Pt5PdCo6 [No. 71] by DFT (r2SCAN) -> spin polarisation of the electronic states near the Fermi level -63.16 %, largest local magnetic moment (spin contribution) 2.184 Bohr magnetons
Zr3Fe(110) surface [No. 123], 6.8 Å slab by DFT (PBEsol) -> spin polarisation of the electronic states near the Fermi level -10.63 %